First-principles data

[GGA-PBE] LaTa3O9 (C2/m) (remark: doubtful: it includes the strain energy of another functional's geometry): formation energy = -3.05 eV/atom
[r²SCAN] monoclinic In3Cu5O4 (P2) (remark: doubtful: it includes the strain energy of another functional's geometry): formation energy = -0.51 eV/atom